At the r2SCAN molecular dynamics level, the recoil ejection of Si from the surface of bare Si(100), with buckled dimers (p(2×2)) (kick along the outward normal to the Si atom, which has 3 Si-Si bonds to the surface and is outermost, 1.18 nm² cell at 0 K, one trajectory after a recoil of 8.431 eV) shows a magnetization integrated over the atomic spheres of the Si at 7.19 fs of 0.00 Bohr magnetons, a magnetization integrated over the atomic spheres of the Si at 15.01 fs of 0.00 Bohr magnetons, a magnetization integrated over the atomic spheres of the Si at 22.51 fs of 0.00 Bohr magnetons, a magnetization integrated over the atomic spheres of the Si at 33.24 fs of 0.36 Bohr magnetons, a magnetization integrated over the atomic spheres of the Si at 45.96 fs of 0.44 Bohr magnetons and a magnetization integrated over the atomic spheres of the Si at 60.44 fs of 0.48 Bohr magnetons.

At the r2SCAN molecular dynamics level, the recoil ejection of Si from the surface of bare Si$_{0.5}$Ge$_{0.5}$(100)-p(2×2) with asymmetric dimers (outward normal impulse on the silicon atom, bound to the surface via 3 germanium neighbors and recessed 0.88 Å from the highest atom, recoil energy 6.391 eV, one trajectory in a 1.22 nm² cell at 0 K) shows a magnetization integrated over the atomic spheres of the Si at 8.21 fs of 0.00 Bohr magnetons, a magnetization integrated over the atomic spheres of the Si at 17.22 fs of 0.22 Bohr magnetons, a magnetization integrated over the atomic spheres of the Si at 25.4 fs of 0.02 Bohr magnetons, a magnetization integrated over the atomic spheres of the Si at 36.09 fs of 0.02 Bohr magnetons, a magnetization integrated over the atomic spheres of the Si at 49.08 fs of 0.31 Bohr magnetons and a magnetization integrated over the atomic spheres of the Si at 66.27 fs of 0.46 Bohr magnetons.